Simulation summary

At the PBEsol level, the (110) facet of PdRh₅ (P4/mmm) (thickness t = 5.7 Å) shows a vacuum work function of 5.1 eV.